Simulation summary

PBEsol on HSE06 geometries gives a complex of nitrogen substituting for phosphorus and a gallium vacancy (N_{P}–V_{Ga}) in cubic gallium monophosphide (charge -2, spin 1/2, about C1 symmetry, nucleus: P with 4 Ga at 2.36 to 2.38 Å, 3.94 Å from the atom with the most spin) (remark: the isotropic part lacks core polarization; in a test radical the isotropic part was over 25% off the all-electron value) an isotropic ³¹P hyperfine coupling a of 20.5 MHz and an axial ³¹P hyperfine coupling b (A∥ = a + 2b) of 11.4 MHz.